Relaxed structures from a DFT study of Ge on Ga's site at the perfect screw dislocation in GaAs (F-43m)

They can include metastable forms and reference structures, such as a clean host or a free molecule. Learned potentials proposed many of the starting structures, and made any amorphous part.

The defect in the dipole's cell (As288Ga287Ge, net moment 1 μB), relaxed in r2SCAN:
576
Lattice="21.2493 -19.6576 2.0034 20.655 19.6576 -2.0062 0 0 16.0337" pbc="T T T"
Ga 30.109 10.236 -0.968
Ga 13.838 6.893 -0.678
As 13.842 9.346 -0.746
As 27.774 9.476 -0.749
As 25.467 6.182 -0.554
Ga 16.156 10.179 -0.596
Ga 23.125 10.26 -0.564
As 16.154 12.633 -0.558
Ga 25.431 13.559 -0.589
As 18.51 6.125 -0.504
Ga 20.819 6.967 -0.486
As 20.811 9.421 -0.526
As 23.117 12.716 -0.502
Ga 18.463 13.475 -0.47
Ga 18.537 3.674 -0.362
As 18.439 15.928 -0.32
Ga 20.738 16.783 -0.291
Ga 40.732 0.398 0.03
As 20.658 19.231 -0.022
Ga 5.79 0.483 0.115
Ga 29.97 0.592 0.216
As 25.691 -3.669 0.372
Ga 14.123 -2.954 0.382
As 5.688 2.923 0.387
Ga 35.977 3.602 0.44
Ga 28.009 -2.856 0.486
As 33.666 2.732 0.612
Ga 8.003 3.697 0.62
As 11.855 -3.881 0.694
As 8.009 6.163 0.732
As 30.404 -6.952 0.829
Ga 11.813 -6.296 0.775
Ga 31.29 6.949 0.909
As 10.335 9.405 0.98
As 31.29 9.408 0.985
As 9.461 -6.967 1.122
Ga 10.329 6.944 1.06
Ga 32.722 -6.171 1.179
As 32.718 -3.705 1.239
As 28.934 6.251 1.216
Ga 12.665 10.183 1.21
As 12.726 2.786 1.329
Ga 28.997 3.829 1.289
Ga 26.617 10.282 1.3
As 15.016 6.093 1.373
As 17.324 9.38 1.426
As 24.298 9.453 1.425
As 26.617 12.743 1.369
Ga 14.978 13.455 1.43
Ga 7.041 -2.767 1.531
Ga 15.029 3.636 1.519
As 21.989 6.159 1.528
Ga 17.33 6.925 1.476
Ga 24.301 6.998 1.455
Ga 19.636 10.219 1.478
As 19.625 12.672 1.529
Ga 21.935 13.514 1.526
As 4.741 -3.64 1.589
Ga 35.036 -2.928 1.577
As 26.663 2.912 1.586
As 10.712 -0.567 1.66
As 19.708 2.852 1.68
Ga 22.005 3.707 1.668
As 21.9 15.966 1.685
As 34.889 -0.49 1.924
Ga 12.945 0.371 1.917
Ge 26.617 0.441 1.889
As 17.503 -0.453 2.023
As 24.338 -0.399 1.966
Ga 2.28 0.437 2.009
Ga 19.793 0.407 1.971
Ga 37.211 0.364 2.01
As 6.958 -0.332 2.098
As 20.006 -16.81 2.3
Ga 22.308 -15.956 2.312
As 22.201 -3.684 2.284
Ga 17.57 -2.905 2.274
Ga 24.517 -2.866 2.326
As 22.282 -13.502 2.447
As 19.925 -6.986 2.441
Ga 22.237 -6.145 2.444
As 15.27 -3.753 2.403
As 37.161 2.806 2.397
Ga 4.532 3.73 2.409
Ga 17.625 -12.747 2.495
Ga 24.593 -12.666 2.518
As 17.621 -10.286 2.545
As 24.59 -10.208 2.546
Ga 19.934 -9.445 2.493
Ga 15.28 -6.207 2.54
As 15.308 -13.587 2.596
As 26.908 -6.914 2.599
As 29.271 -3.643 2.587
Ga 10.612 -2.913 2.613
Ga 26.904 -9.368 2.676
Ga 30.117 0.614 2.741
As 9.175 3.014 2.722
Ga 12.967 -9.48 2.763
As 12.969 -7.029 2.775
Ga 29.237 -6.107 2.774
Ga 32.488 3.639 2.756
As 32.48 6.104 2.842
Ga 30.114 10.244 3.044
Ga 9.076 0.609 3.068
As 11.522 6.112 3.134
As 33.915 -7.025 3.2
Ga 8.291 -6.1 3.192
Ga 31.589 -2.877 3.248
As 30.143 2.996 3.245
Ga 11.523 3.644 3.228
Ga 13.84 6.922 3.334
Ga 27.79 7.002 3.285
As 13.831 9.382 3.264
As 27.785 9.459 3.273
As 8.316 -3.629 3.365
As 25.474 6.176 3.446
Ga 16.151 10.195 3.412
Ga 23.122 10.253 3.445
As 16.142 12.649 3.449
Ga 25.427 13.55 3.412
As 18.502 6.114 3.503
Ga 20.813 6.96 3.522
As 20.808 9.414 3.48
As 23.114 12.708 3.502
Ga 18.453 13.486 3.539
As 36.213 -3.751 3.574
As 16.217 2.811 3.583
Ga 18.525 3.66 3.649
Ga 25.48 3.723 3.599
Ga 38.513 -2.906 3.699
Ga 3.543 -2.833 3.652
As 23.179 2.89 3.691
As 18.423 15.94 3.69
Ga 20.724 16.79 3.721
As 27.967 -0.289 3.843
As 38.442 -0.456 3.96
As 3.386 -0.395 3.995
As 20.973 -0.425 3.989
Ga 16.263 0.373 3.966
Ga 23.249 0.449 3.986
Ga 40.735 0.399 4.01
As 20.634 19.239 3.999
As 13.936 -0.482 4.068
Ga 33.814 0.321 4.062
Ga 5.653 0.44 4.078
As 31.585 -0.619 4.177
As 23.479 -16.772 4.292
Ga 18.817 -16.005 4.335
As 18.74 -3.727 4.291
Ga 21.039 -2.875 4.264
Ga 18.763 -6.182 4.44
As 25.704 -3.64 4.392
Ga 14.078 -2.927 4.389
Ga 28.012 -2.779 4.429
As 5.709 2.908 4.396
As 18.798 -13.546 4.478
As 25.762 -13.473 4.528
Ga 21.11 -12.701 4.46
As 21.104 -10.242 4.499
Ga 23.419 -9.402 4.534
As 16.455 -7.022 4.529
As 23.413 -6.941 4.473
Ga 35.965 3.614 4.468
Ga 14.148 -12.764 4.647
Ga 16.458 -9.477 4.567
Ga 25.732 -6.106 4.561
Ga 28.075 -12.652 4.698
As 14.147 -10.311 4.716
As 28.078 -10.199 4.703
As 11.745 -3.663 4.679
As 33.662 2.756 4.657
Ga 7.997 3.835 4.68
As 30.415 -6.957 4.844
Ga 11.76 -6.149 4.775
As 7.988 6.257 4.755
Ga 30.403 -9.412 4.931
Ga 31.291 6.932 4.916
As 10.339 9.42 4.989
As 31.29 9.396 4.99
As 9.452 -6.949 5.139
Ga 10.333 6.962 5.067
Ga 32.762 -6.249 5.194
As 32.778 -3.833 5.247
As 28.971 6.145 5.241
Ga 12.664 10.196 5.246
Ga 26.606 10.287 5.3
As 12.719 2.736 5.366
Ga 28.984 3.673 5.369
As 15.011 6.074 5.376
As 17.323 9.376 5.428
As 24.295 9.443 5.43
As 26.601 12.739 5.377
Ga 7.06 -2.809 5.504
Ga 15.026 3.611 5.533
As 21.987 6.157 5.533
Ga 17.325 6.919 5.482
Ga 24.3 6.985 5.461
Ga 19.636 10.219 5.483
As 19.629 12.675 5.531
Ga 14.979 13.454 5.453
Ga 21.941 13.519 5.529
As 4.747 -3.655 5.588
Ga 35.053 -2.94 5.593
As 26.655 2.922 5.602
Ga 9.04 0.557 5.674
As 19.709 2.85 5.684
Ga 22.008 3.706 5.677
As 21.911 15.975 5.683
Ga 19.786 0.402 5.941
Ga 26.754 0.485 5.865
As 17.504 -0.461 5.965
As 35.078 -0.497 5.967
As 6.832 -0.389 6.027
As 24.452 -0.385 5.988
Ga 37.331 0.362 6.023
Ga 12.849 0.33 6.131
Ga 2.273 0.438 6.053
As 20.002 -16.811 6.302
Ga 22.304 -15.962 6.313
As 22.212 -3.685 6.301
Ga 17.562 -2.909 6.267
Ga 24.515 -2.831 6.341
As 15.263 -3.761 6.383
As 37.185 2.804 6.4
Ga 4.529 3.73 6.389
As 22.285 -13.506 6.452
Ga 17.623 -12.742 6.508
Ga 24.597 -12.663 6.526
Ga 19.935 -9.442 6.505
As 19.928 -6.984 6.455
Ga 15.278 -6.216 6.534
Ga 22.239 -6.142 6.456
As 15.31 -13.58 6.617
As 17.622 -10.282 6.559
As 24.591 -10.207 6.553
As 26.908 -6.921 6.604
As 29.243 -3.623 6.578
Ga 12.962 -9.484 6.737
Ga 26.91 -9.381 6.678
As 12.96 -7.029 6.722
As 9.17 2.871 6.653
Ga 29.228 -6.086 6.768
Ga 10.61 -3.015 6.826
Ga 32.432 3.618 6.803
As 32.462 6.091 6.86
Ga 30.109 10.233 7.047
As 10.696 -0.59 7.083
As 31.676 -0.52 7.076
As 11.507 6.106 7.136
Ga 8.269 -6.108 7.211
Ga 31.586 -2.933 7.166
Ga 11.478 3.643 7.202
As 33.911 -7.01 7.259
Ga 13.838 6.894 7.336
Ga 27.78 7.015 7.25
As 13.842 9.347 7.265
As 27.779 9.463 7.262
As 8.273 -3.651 7.403
As 30.127 2.838 7.363
Ga 16.156 10.181 7.419
Ga 23.126 10.259 7.448
Ga 25.431 13.56 7.424
As 18.511 6.124 7.51
As 25.47 6.18 7.456
Ga 20.82 6.967 7.529
As 20.812 9.421 7.487
As 16.154 12.634 7.455
As 23.117 12.716 7.51
Ga 18.462 13.477 7.546
As 36.21 -3.753 7.604
As 16.24 2.815 7.596
Ga 25.486 3.727 7.612
Ga 38.508 -2.906 7.723
Ga 3.559 -2.824 7.652
As 23.178 2.889 7.695
Ga 18.537 3.672 7.653
As 18.439 15.93 7.693
Ga 20.738 16.784 7.724
Ga 23.23 0.439 7.94
As 38.439 -0.459 8.019
As 3.484 -0.381 8.006
As 20.936 -0.42 7.985
As 27.809 -0.383 7.971
Ga 33.786 0.307 7.975
Ga 16.428 0.38 7.964
Ga 40.722 0.399 8.043
As 20.658 19.233 7.989
As 14.188 -0.505 8.052
Ga 5.788 0.483 8.13
As 23.472 -16.768 8.302
Ga 18.827 -15.996 8.343
As 18.723 -3.722 8.296
Ga 21.024 -2.87 8.263
Ga 18.751 -6.178 8.447
As 25.701 -3.658 8.4
Ga 14.122 -2.955 8.397
Ga 30.02 0.526 8.45
As 5.687 2.923 8.402
As 18.806 -13.542 8.485
As 25.764 -13.471 8.539
Ga 21.115 -12.7 8.465
As 21.107 -10.245 8.506
Ga 23.42 -9.405 8.542
As 16.44 -7.016 8.538
As 23.411 -6.95 8.482
Ga 28.014 -2.806 8.474
Ga 35.98 3.612 8.462
Ga 16.446 -9.475 8.576
Ga 25.725 -6.112 8.567
Ga 8.002 3.697 8.636
Ga 14.129 -12.754 8.66
Ga 28.071 -12.629 8.741
As 14.125 -10.288 8.724
As 28.078 -10.179 8.728
As 11.854 -3.882 8.71
As 33.682 2.741 8.651
As 8.009 6.163 8.748
As 30.408 -6.934 8.846
Ga 11.812 -6.298 8.79
Ga 30.409 -9.399 8.942
Ga 31.291 6.955 8.924
As 10.335 9.406 8.995
As 31.293 9.414 9.002
As 9.461 -6.969 9.138
Ga 10.328 6.945 9.076
Ga 32.721 -6.143 9.217
As 28.943 6.26 9.238
Ga 12.669 10.172 9.225
As 32.709 -3.668 9.299
As 12.726 2.785 9.344
Ga 28.962 3.838 9.312
Ga 26.617 10.284 9.307
As 15.018 6.09 9.386
As 17.326 9.377 9.44
As 24.298 9.456 9.438
As 26.617 12.744 9.38
Ga 7.041 -2.767 9.545
Ga 15.029 3.633 9.533
As 21.991 6.158 9.54
Ga 17.332 6.923 9.49
Ga 24.302 7.002 9.464
Ga 19.638 10.218 9.492
As 19.628 12.671 9.543
Ga 14.986 13.445 9.45
Ga 21.937 13.513 9.54
As 4.741 -3.639 9.602
Ga 35.036 -2.929 9.611
As 26.669 2.909 9.602
As 10.714 -0.567 9.676
As 19.708 2.852 9.693
Ga 22.008 3.704 9.678
As 21.902 15.965 9.699
Ga 12.947 0.37 9.932
Ga 26.603 0.441 9.909
As 17.5 -0.454 10.035
As 34.939 -0.486 9.981
As 24.337 -0.398 9.995
Ga 2.28 0.438 10.023
Ga 19.789 0.405 9.977
Ga 37.244 0.373 10.047
As 6.958 -0.332 10.113
As 20.005 -16.808 10.313
Ga 22.307 -15.955 10.327
As 22.195 -3.694 10.3
Ga 17.569 -2.905 10.288
Ga 24.495 -2.839 10.334
As 15.269 -3.752 10.419
As 37.177 2.816 10.413
Ga 4.533 3.73 10.424
As 22.283 -13.5 10.462
Ga 17.627 -12.743 10.513
Ga 24.594 -12.663 10.534
Ga 19.933 -9.446 10.509
As 19.922 -6.989 10.457
Ga 22.231 -6.147 10.459
As 15.313 -13.58 10.615
As 17.621 -10.285 10.562
As 24.594 -10.204 10.562
As 26.912 -6.903 10.617
Ga 15.28 -6.206 10.555
As 29.267 -3.615 10.616
Ga 10.613 -2.913 10.629
Ga 26.907 -9.359 10.693
As 9.175 3.013 10.737
Ga 12.968 -9.477 10.778
As 12.97 -7.027 10.791
Ga 29.243 -6.087 10.791
Ga 32.487 3.648 10.767
As 32.478 6.112 10.861
Ga 29.992 0.64 10.994
Ga 9.076 0.608 11.084
As 11.523 6.109 11.149
Ga 30.114 10.252 11.057
As 33.925 -7.037 11.214
Ga 8.291 -6.098 11.206
Ga 11.523 3.642 11.243
As 30.129 3.044 11.289
Ga 13.843 6.913 11.349
Ga 27.778 7.027 11.287
As 13.837 9.37 11.278
As 27.782 9.478 11.286
As 8.316 -3.628 11.38
Ga 31.574 -2.902 11.351
Ga 16.155 10.186 11.428
Ga 25.428 13.55 11.426
As 18.503 6.113 11.519
As 25.466 6.195 11.464
Ga 20.814 6.96 11.533
As 20.809 9.414 11.495
Ga 23.123 10.252 11.46
As 16.151 12.64 11.466
As 23.115 12.707 11.519
As 36.228 -3.761 11.592
As 16.216 2.811 11.599
Ga 25.48 3.742 11.574
Ga 18.46 13.481 11.556
Ga 38.526 -2.908 11.719
Ga 3.546 -2.833 11.667
As 23.179 2.893 11.7
Ga 18.525 3.659 11.661
As 18.434 15.934 11.707
Ga 20.733 16.788 11.738
As 27.882 -0.332 11.921
As 38.471 -0.457 11.985
As 3.387 -0.394 12.009
As 20.947 -0.425 12.006
Ga 16.265 0.373 11.981
Ga 23.216 0.445 11.964
Ga 40.757 0.4 12.031
As 20.646 19.236 12.02
As 13.938 -0.481 12.084
Ga 5.653 0.439 12.093
Ga 33.902 0.365 12.094
As 23.479 -16.771 12.307
As 18.734 -3.728 12.307
Ga 21.032 -2.875 12.272
As 31.657 -0.562 12.33
Ga 18.829 -15.999 12.352
As 25.69 -3.641 12.399
Ga 14.079 -2.926 12.405
As 5.709 2.907 12.412
As 18.803 -13.542 12.495
As 25.761 -13.474 12.545
Ga 21.114 -12.699 12.476
As 21.105 -10.242 12.515
Ga 23.419 -9.402 12.55
As 16.453 -7.021 12.546
As 23.41 -6.944 12.488
Ga 18.76 -6.182 12.455
Ga 27.992 -2.77 12.458
Ga 35.991 3.631 12.48
Ga 16.458 -9.476 12.583
Ga 25.724 -6.102 12.575
Ga 14.148 -12.759 12.663
Ga 28.074 -12.653 12.714
As 14.147 -10.308 12.733
As 28.077 -10.201 12.718
As 11.746 -3.661 12.696
As 33.685 2.785 12.666
Ga 7.996 3.833 12.696
Ga 11.761 -6.145 12.791
As 7.987 6.254 12.771
Ga 30.402 -9.418 12.948
As 30.411 -6.961 12.861
Ga 31.286 6.947 12.927
As 10.339 9.412 13.004
As 31.29 9.407 13.006
Ga 10.333 6.955 13.082
As 9.453 -6.943 13.155
Ga 32.766 -6.294 13.207
As 32.806 -3.877 13.274
As 28.953 6.198 13.255
Ga 12.67 10.175 13.259
Ga 26.604 10.294 13.318
As 12.719 2.735 13.384
Ga 28.951 3.745 13.356
As 15.012 6.073 13.395
As 17.325 9.374 13.447
As 26.601 12.745 13.395
Ga 7.061 -2.809 13.52
As 21.984 6.162 13.549
Ga 17.327 6.916 13.499
Ga 24.296 6.992 13.477
As 24.294 9.449 13.451
Ga 19.638 10.216 13.5
As 19.632 12.672 13.55
Ga 14.986 13.442 13.467
Ga 21.944 13.517 13.548
As 4.747 -3.655 13.603
Ga 35.077 -2.959 13.61
As 26.638 2.938 13.596
Ga 15.027 3.61 13.551
Ga 9.04 0.556 13.69
As 19.706 2.852 13.7
Ga 22.003 3.712 13.675
As 21.914 15.973 13.703
Ga 26.676 0.501 13.857
As 17.499 -0.46 13.987
As 35.13 -0.511 13.974
As 6.832 -0.389 14.044
As 24.4 -0.386 13.986
Ga 19.778 0.404 13.958
Ga 37.376 0.371 14.047
Ga 12.851 0.33 14.148
Ga 2.282 0.437 14.072
As 20.01 -16.81 14.319
Ga 22.31 -15.961 14.331
As 22.203 -3.686 14.313
Ga 17.561 -2.908 14.284
Ga 24.503 -2.832 14.344
As 15.263 -3.76 14.401
As 37.196 2.808 14.415
Ga 4.53 3.728 14.407
As 22.287 -13.506 14.47
Ga 17.631 -12.735 14.524
Ga 24.597 -12.665 14.544
Ga 19.936 -9.441 14.521
As 19.926 -6.984 14.471
Ga 22.236 -6.144 14.47
As 15.318 -13.568 14.633
As 17.624 -10.278 14.575
As 24.589 -10.21 14.57
As 26.9 -6.931 14.618
Ga 15.279 -6.214 14.551
As 29.221 -3.644 14.597
Ga 26.907 -9.389 14.695
As 12.961 -7.025 14.739
As 9.17 2.87 14.67
Ga 12.964 -9.479 14.753
Ga 29.219 -6.11 14.793
Ga 10.611 -3.014 14.843
Ga 32.449 3.64 14.795
As 31.64 -0.593 14.913
As 32.46 6.106 14.87
As 10.697 -0.589 15.1
Ga 8.27 -6.106 15.228
Ga 31.569 -3.022 15.162
Ga 11.478 3.642 15.219
As 11.507 6.104 15.153
As 33.921 -7.036 15.269
As 30.118 2.897 15.314
Ga 27.771 7.034 15.271
As 8.273 -3.649 15.421
As 36.223 -3.765 15.62
As 16.24 2.817 15.617
Ga 25.467 3.726 15.595
Ga 38.519 -2.911 15.737
Ga 3.562 -2.826 15.67
As 23.164 2.9 15.707
Ga 33.798 0.318 15.902
Ga 23.212 0.457 15.927
As 38.453 -0.465 16.043
As 3.488 -0.383 16.027
As 20.93 -0.42 16.011
As 27.755 -0.411 15.955
Ga 16.427 0.382 15.987
As 14.187 -0.504 16.073
As 23.474 -16.77 16.321
As 18.723 -3.72 16.314
Ga 21.024 -2.871 16.278
Ga 18.838 -15.993 16.361
As 18.808 -13.54 16.502
Ga 21.117 -12.7 16.482
As 21.107 -10.245 16.523
As 23.407 -6.952 16.497
Ga 18.753 -6.177 16.464
As 25.763 -13.474 16.557
Ga 16.448 -9.473 16.593
Ga 23.419 -9.408 16.56
As 16.441 -7.015 16.556
Ga 25.722 -6.126 16.584
Ga 14.133 -12.748 16.675
As 14.126 -10.284 16.741
As 28.075 -10.185 16.744
Ga 28.07 -12.634 16.758
Ga 30.408 -9.414 16.958
